First-principles data

CoPt in Pmma, no. 51, (001) facet, film 18.2 angstroms in thickness
functional: GGA-PBEsol
specific surface energy: 2.12 J/m²

Ta2NbSi6 in C222, no. 21, (001) facet, film 13.2 angstroms in thickness
functional: PET-OMAD-S (machine-learned potential)
specific surface energy: 2.29 J/m²

WCoAl in P3112, no. 151, (0001) facet, film 6.4 angstroms in thickness
functional: DFT-LDA
specific surface energy: 2.09 J/m²

MoP2 in Cmc21, no. 36, (010) facet, film 22.5 angstroms in thickness
functional: PET-MAD-S 1.6 (machine-learned potential)
specific surface energy: 1.36 J/m²

YSc4N5 in C2/m, (110) surface, 9.1 Å film
functional: GGA-PBEsol
specific surface energy: 2.59 J/m²

FeCo2Pt in C2/m, (010) surface, 5.2 Å film
functional: DFT-LDA
specific surface energy: 2.76 J/m²

NbNO in I41md, no. 109, (100) facet, film 3.9 angstroms in thickness
functional: SCAN
remark: doubtful: it includes the strain energy of another functional's geometry
specific surface energy: 0.69 J/m²

Nb2CN in Pmmn, no. 59, (001) facet, film 18.8 angstroms in thickness
functional: GGA-PBE
remark: doubtful: it includes the strain energy of another functional's geometry
specific surface energy: 1.94 J/m²

PtPdSi2 in P21/m, no. 11, (010) facet, film 5.3 angstroms in thickness
functional: r2SCAN meta-GGA
remark: doubtful: it includes the strain energy of another functional's geometry
specific surface energy: 1.54 J/m²

ordered CoGe0.5Si0.5 in P21, no. 4, (001) facet, film 9.0 angstroms in thickness
functional: SevenNet-0 (machine-learned potential)
specific surface energy: 1.40 J/m²

PbZnO2 in P21/m, no. 11, (010) facet, film 5.5 angstroms in thickness
functional: GGA-PBEsol
remark: doubtful: the reference from which the result counts may be unsound
specific surface energy: 0.41 J/m²

B2 TiFe, (110) facet, film 6.2 angstroms in thickness
functional: GGA-PBEsol
remark: doubtful
specific surface energy: 2.94 J/m²

W2Ta in P-3m1, (10-10) surface, 15.8 Å film
functional: r2SCAN meta-GGA
remark: doubtful: it includes the strain energy of another functional's geometry
specific surface energy: 3.63 J/m²

Ga4P2AsSb in Cm, no. 8, (010) facet, film 10.0 angstroms in thickness
functional: GGA-PBEsol
specific surface energy: 0.67 J/m²

InGa2Sb3 in Imm2, no. 44, (100) facet, film 6.6 angstroms in thickness
functional: GGA-PBE
remark: doubtful: it includes the strain energy of another functional's geometry
specific surface energy: 0.44 J/m²

ordered Sn0.5Si0.5O2 in I41/amd, no. 141, (110) facet, film 4.6 angstroms in thickness
functional: rigid-ion Morse (force field)
specific surface energy: 2.10 J/m²

Li3Sb in P63/mmc, no. 194, (11-20) facet, film 6.8 angstroms in thickness
functional: PET-OMat-S (machine-learned potential)
specific surface energy: 0.55 J/m²

Sr2ZrTiO6 in I4/m, no. 87, (100) facet, film 8.4 angstroms in thickness
functional: rigid-ion Morse (force field)
specific surface energy: 1.72 J/m²

AgAl5 in C2/m, no. 12, (100) facet, film 7.1 angstroms in thickness
functional: PET-MAD-S 1.6 (machine-learned potential)
specific surface energy: 1.02 J/m²

RuNiCu in I4mm, no. 107, (110) facet, film 3.7 angstroms in thickness
functional: MACE-MPA-0 (machine-learned potential)
specific surface energy: 1.96 J/m²

In2GaAl3P3As3 in Cm, no. 8, (010) facet, film 6.1 angstroms in thickness
functional: PET-OMAD-S (machine-learned potential)
specific surface energy: 0.80 J/m²

4H-Ag, (0001) facet, film 7.1 angstroms in thickness
functional: r2SCAN meta-GGA
specific surface energy: 0.89 J/m²
observed: Ag (Fm-3m): mean surface energy = 1.14 J/m² (crystal-vapour)

SnGeSb2Te5 in Cm, no. 8, (010) facet, film 9.3 angstroms in thickness
functional: GGA-PBE
specific surface energy: 0.17 J/m²

L12 Fe3Pt, (111) facet, film 4.3 angstroms in thickness
functional: vdW-DF-cx
remark: doubtful: it includes the strain energy of another functional's geometry
specific surface energy: 2.65 J/m²